Computed values

compound & space group & method & density [g/cm^3] & E_compound − E_competing phases [meV per atom] & density of states at the Fermi energy [per eV per atom] \\
\hline
S2 Sb5 Se5 & C2/m, no. 12 & r²SCAN+D4 & 5.42 & 89 & 0.19 \\